Q: What does vdW-DF-cx give for Mn_Ir (site 1 of 2) in Ti-Ir-Al compound Ti₆Ir₇Al₁₆ (No. 225) (substitution level 1/7)?
A: The electronic DOS in a window of about ±0.4 eV centered on the Fermi energy is 0.588 states/eV per atom, the spin polarization P close to the Fermi level is -6.08 %, the net magnetic moment of the simulation cell (spin only) is 2.207 μ_B and the highest spin moment of any atom is 1.728 μ_B.

Task: estimate the N12 result for the (101̄0) surface plane of MoNiAs (molybdenum nickel arsenide) (No. 189) (d_slab = 20.6 Å).
Answer: workfunction 3.89 eV

Q: What does rev-vdW-DF2 give for the (100) surface plane of Ba-Al-Sn compound BaAl₂Sn₂ (No. 129) (d_slab = 10.1 Å)?
A: The electronic DOS in a window of about ±0.2 eV centered on the Fermi energy is 0.388 states/eV per atom.

Task: estimate the DFT (PBEsol) result for the (110) surface plane of Ni-Cu-Al compound Ni₂CuAl (No. 47) (d_slab = 6.2 Å).
Answer: electronic DOS in a window of about ±0.2 eV centered on the Fermi energy 0.434 states/eV per atom